Simulation summary

Compound; Case; Functional; Remark; Thermodynamic charge-state transition energy (0/-1) from the top of the germanium valence band [eV]
near-interface Ge dangling bond backed by three O, GeO2 on Ge(110); within non-crystalline GeO2, 2.0 Å from interface no. 2; TASK; "one site in one model; the same calculation in HSE06 missed its lab check"; 0.55